When neutral In_Ta in barium indium tantalum oxide (BaInTaO₅) (C2/c) (32-atom cell) is calculated with PBEsol, the total magnetization of the cell is 2 μB and the largest on-site spin moment is 0.356 μB.

When neutral V_Ga (site 2 of 2) in ordered In₀.₅Ga₀.₅N (Amm2) (32-atom cell) is calculated with PBEsol, the total magnetization of the cell is 2.986 μB and the largest on-site spin moment is 0.511 μB.